| compound | space group | system | method | remark | net spin moment [Bohr magnetons per atom] |
|---|---|---|---|---|---|
| VInAsF6 | P3 | on the lattice of VInSbF6 | optB88-vdW+U | - | 0.33 |
| TiReSSe3 | P3m1 | - | r²SCAN | - | 0.15 |
| Ni₈Sn | No. 139 | (001)-plane biaxial strain: +3%, cell clamped out of plane | HSE03 | doubtful: it relaxed to a cell whose proportions differ from the given one's by over 8% | 0.62 |
| MgCr2SnO6 | R3 | on the lattice of MnCr2SnO6 | r2SCAN+rVV10 | - | 0.60 |
| HfFe5 | F-43m | - | optPBE-vdW | - | 1.74 |
| ZrCoNiSi₂ | No. 119 | - | PBEsol | - | 0.11 |
| Fe₆ZnSi | No. 123 | - | rMS-RPBEl | - | 1.69 |
| L12 CrNi3 | Pm-3m | +1% uniaxial strain along [001] | MS-PBEl | - | 0.55 |
| FeGa | No. 221 | - | rSCAN | - | 1.11 |
| Ti₄NbCo | No. 123 | shear strain of +6.75% between the [001] and [100] directions | HSEsol | - | 0.08 |
| YCrO3 | R-3c | - | HSE06 | not the ground state | 0.60 |
| FeIr₂Al₃ | No. 123 | - | r²SCAN | - | 0.02 |